{"compound": "Al5 Rh4 Ti1", "space_group": "No. 123", "system": "-1.5% equibiaxial strain in (001)", "method": "WC", "density of states within about 0.2 eV of the Fermi energy [states/eV per atom]": 0.326}
{"compound": "Mg1 O6 Si1 Y2", "space_group": "No. 148", "method": "r2SCAN", "compression modulus [GPa]": 185}
{"compound": "Pb3Zn3S4Te2", "space_group": "P3m1", "method": "PET-OMat-S (machine-learned potential)", "remark": "without LO-TO splitting", "ω_max(Γ) [cm⁻¹]": 286}
{"compound": "Ir1 W3", "space_group": "No. 223", "method": "PBEsol", "frequency of the lowest Γ-point optical mode (negative values denote imaginary frequencies) [cm⁻¹]": 92.52}
{"compound": "Au9 Cu2 Fe1", "space_group": "No. 123", "method": "r2SCAN", "remark": "doubtful: it includes the strain energy of another functional's geometry", "formation energy from the elements [eV per atom]": 0.03}
{"compound": "Ge1 Y1", "space_group": "No. 194", "system": "NiAs-type input structure", "method": "PBEsol", "average volume per atom [Å³/atom]": 24.8}
{"compound": "Ag4HgGe2Te7", "space_group": "Cc", "method": "optPBE-vdW", "remark": "doubtful: it includes the strain energy of another functional's geometry", "formation energy from the elements [eV per atom]": -0.04}
{"compound": "Hf1 Mo5", "space_group": "No. 65", "method": "PET-OMat-S (machine-learned potential)", "frequency of the lowest Γ-point optical mode (negative values denote imaginary frequencies) [cm⁻¹]": 147.6}
{"compound": "Bi1 In1 S2", "space_group": "No. 12", "method": "vdW-DF3-opt1", "density of states within about 0.2 eV of the Fermi energy [states/eV per atom]": 0.151}
{"compound": "Mn1 Se1", "space_group": "No. 164", "system": "-2% equibiaxial strain in (0001)", "expt.": "unstrained Mn1 Se1 (cubic, Fm-3m): refractive index 2.697", "method": "rev-vdW-DF2", "onset of the high-absorption region (α ≥ 10/μm) [eV]": 1.204, "reflectance at 589 nm [%]": 34.21, "refractive index at 589 nm": 3.314, "extinction coefficient κ (λ = 589 nm)": 1.240, "refractive index at 193 nm": 1.724, "extinction coefficient κ (λ = 193 nm)": 1.517}
{"compound": "SnH3BCl5NSi", "space_group": "P21/m", "method": "LDA", "directional harmonic mean hole mass ⟨1/mh*⟩⁻¹ [mₑ]": 3.419}
{"compound": "C24H14N2O2Se2", "space_group": "No. 14", "method": "mBEEF", "computed minimum direct band gap [eV]": 1.193}
{"compound": "Co1 Fe4 Hf1", "space_group": "No. 216", "method": "HSE06", "formation energy from the elements [eV per atom]": -0.03}
{"compound": "Ag3 Fr4 Na1 S4", "space_group": "No. 12", "method": "r2SCAN", "average volume per atom [Å³/atom]": 35.7}
{"compound": "D019 MoCo3", "system": "-3% axial strain in the [1-100] direction", "method": "PBEsol", "net spin moment [μB per atom]": 0.18}
{"compound": "As1 Au4 Bi2 P1 Sr4", "space_group": "No. 156", "method": "LDA+U", "computed band-gap energy [eV]": 0.00}